Crystal & Space group & Case & Functional & Remark & Substitution energy [eV] \\
\hline
Pt2In3 & #164 & iridium replacing indium (IrIn) (6-fold site), 1-in-18 replacement & OFR2 & doubtful: it includes the strain energy of another functional's geometry & 2.19 \\
BaCuSn & #187 & cobalt replacing copper (CoCu), 1-in-8 replacement & r2SCAN meta-GGA & - & 0.71 \\
cubic BaMoO3 & - & silicon replacing molybdenum (SiMo), 1-in-8 replacement & DFT (PBEsol) & doubtful & -0.61 \\
YRh2GaSi & #129 & hafnium replacing yttrium (HfY), 1-in-8 replacement & rev-vdW-DF2 & doubtful: it includes the strain energy of another functional's geometry & 0.79 \\
TiMnCu4In2 & P4/mmm & Mo substituting for Ti, 1 in 4 & MACE-MPA-0 (machine-learned potential) & - & 1.73 \\
zinc-blende InP & F-43m & Lu substituting for In, 1 in 16 & PET-OMat-S (machine-learned potential) & - & -1.46 \\
Ba3ZrRu2O9 & #194 & antimony replacing ruthenium (SbRu), 1-in-4 replacement & SOGGA & doubtful: it includes the strain energy of another functional's geometry & -0.94 \\
IrCu2 & #164 & silver replacing copper (AgCu), 1-in-18 replacement & DFT (PBEsol) & - & 0.44 \\
HfSn2Se6 & R-3 & Te substituting for Se, 1 in 24 & r2SCAN+rVV10 & - & 0.60 \\
Mn2ZnC & R-3m & P substituting for C, 1 in 7 & DFT (PBEsol) & - & 0.81 \\
Nb2VMo & #216 & zirconium replacing vanadium (Zr_V), 1-in-8 replacement & HSE06 hybrid DFT & - & 0.67 \\
LiH2AsOF6 & #74 & silver replacing lithium (AgLi), 1-in-4 replacement & SCAN+rVV10 & doubtful: it includes the strain energy of another functional's geometry & 4.57 \\
Sc4RhPdGa2 & #166 & niobium replacing scandium (NbSc) (next to 4 Ga, 3 Pd and 1 Rh), 1-in-16 replacement & r2SCAN+SOC & doubtful: it includes the strain energy of another functional's geometry & 1.29 \\
Sc3Te2S2 & #2 & selenium replacing sulfur (SeS), 1-in-10 replacement & r2SCAN+rVV10 & doubtful: it includes the strain energy of another functional's geometry & 0.55 \\
Zr2AuAl2 & #127 & platinum replacing gold (PtAu), 1-in-8 replacement & r2SCAN meta-GGA & - & -1.15 \\
In6PAs2Sb3 & #1 & tin replacing indium (SnIn) (site 5 of 6), 1-in-12 replacement & HSE06 hybrid DFT & doubtful & 0.76 \\